With HSE, we obtain for S on C's site in C (space group Fd-3m) (in its lowest form at each charge) a change in formation energy at a hydrostatic volume change of -1.5% (charge +1, Fermi level at the valence band top) of 354 meV, a change in formation energy at a hydrostatic volume change of +1.5% (charge +1, Fermi level at the valence band top) of -345 meV, a change in formation energy at -2% biaxial strain in the (001) plane in the most favourable orientation (charge +1, Fermi level at the valence band top) of 908 meV, a change in formation energy at +2% biaxial strain in the (001) plane in the most favourable orientation (charge +1, Fermi level at the valence band top) of -778 meV, a change in formation energy at -1% strain under uniaxial stress along [110] in the most favourable orientation (charge +1, Fermi level at the valence band top) of 223 meV and a change in formation energy at +1% strain under uniaxial stress along [110] in the most favourable orientation (charge +1, Fermi level at the valence band top) of -240 meV.
Calculations on an isolated system of one neutral titanium atom and one neutral xenon atom (lowest electronic state found, classical scattering by the repulsive part of the potential, Xe striking Ti at rest, by laboratory energy) with scalar-relativistic r2SCAN (remark: not checked against measurements) yield a nuclear stopping cross section (at 374 eV) of 729 eV Å², a nuclear stopping cross section (at 1123 eV) of 1310 eV Å², a nuclear stopping cross section (at 3743 eV) of 2190 eV Å² and a nuclear stopping cross section (at 11229 eV) of 3350 eV Å².
Calculations on a surface O atom (bonded to Zn and Ga, and to Si of the adsorbate; 0.5 Å below the adsorbate-free surface's top heavy atom) beside reacted Si2Cl6 (split into Cl5Si2 (on O) and Cl (on Ga)) on amorphous InGaZnO4 with 6.9 OH per nm² (coverage 0.86 per nm²) with PBEsol ΔSCF on r2SCAN+rVV10 geometries (remark: its lab check passed, but had no case like this; one small patch, and a learned potential made the glass; the surface is metastable, as it has a lower form; other products may be lower) yield a core-level O 1s binding energy (from the vacuum level of the adsorbate-free surface, calibrated to one measured line) of 536.46 eV and a core-level O 1s binding-energy shift (relative to the substrate's own line) of 1.81 eV.
With ωB97X-D3(BJ), we obtain for the reactant complex of the gas-phase ligand exchange Ti(N(CH3)2)4 + Al(CH3)3 → Ti(N(CH3)2)3(CH3) + Al(N(CH3)2)(CH3)2 (singlet) a Ti-N distance (bond that the reaction breaks) of 2.07 Å, a Ti-N Mayer bond order (bond that the reaction breaks) of 0.60, a Al-C distance (bond that the reaction breaks) of 1.99 Å, a Al-C Mayer bond order (bond that the reaction breaks) of 1.04, a Ti-C distance (bond that the reaction forms) of 3.68 Å and a Ti-C Mayer bond order (bond that the reaction forms) of 0.06.